Simulation summary

PBE gives hexagonal FeNbS4 in P-6m2 a near-Fermi-level density of states (DOS, window half-width ≈ 0.2 eV) of 0.683 states/eV per atom, a spin polarization ratio near the Fermi energy of -18.07 % and a maximum atom-resolved spin moment of 1.754 μB.
PBE+D3(BJ) gives a 2D sheet of BiSb3Se3Te3 (uniaxial strain ε_yy = +1%, y in-plane and ⊥ shortest lattice vector) (remark: doubtful) a VBM depth below vacuum of 5.66 eV.
r2SCAN+SOC predicts that a 2D sheet of NbWS4 has a near-Fermi-level density of states (DOS, window half-width ≈ 0.2 eV) of 0.395 states/eV per atom.
PET-OMat-S (machine-learned potential) predicts that orthorhombic Co3Pd3In2Bi2 in Pmm2 (+1% biaxial strain parallel to (010)) has an elastic strain energy of 2.251 meV per atom and a mean in-plane normal stress in the tension-positive convention of 1.894 GPa.